r2SCAN meta-GGA gives NbTi₂C₃ (space group Pnma) a shear modulus G of 211 GPa, a Young's modulus E of 506 GPa, a lateral contraction ratio ν of 0.20, a crystal density of 5.90 g/cm^3, a bulk modulus −V(∂P/∂V) of 281 GPa and a universal anisotropy index A^U of 0.02.

r2SCAN meta-GGA gives Al₄BeSc₅ (space group P4/mmm) an average volume of scandium atoms by Bader partitioning of 12.6 Å^3, an average volume of beryllium atoms by Bader partitioning of 18.9 Å^3 and an average volume of aluminum atoms by Bader partitioning of 26.0 Å^3.

r2SCAN meta-GGA predicts that Ta4Zn3 (space group P6/mmm) has a D(EF) of 0.37 per eV per atom.

r2SCAN meta-GGA gives Ag3MnPd3O8 (space group C2/m) an Ag 4d projected DOS at the Fermi level (states/eV per Ag atom) of 0.004, a Mn 3d projected DOS at the Fermi level (states/eV per Mn atom) of 0.010, a Pd 4d projected DOS at the Fermi level (states/eV per Pd atom) of 0.046 and an O 2p projected DOS at the Fermi level (states/eV per O atom) of 0.011.